[r²SCAN] hexagonal MnPtGa [P6₃/mmc, hexagonal]: energy of formation = -0.66 eV/atom